SiH2(NMe2)2 adsorbed on bare Mo(110) (intact molecule, surface coverage 0.89 nm^-2) was studied in rev-vdW-DF2, where its shortest bond from adsorbate Si to surface Mo equals 2.54 Å.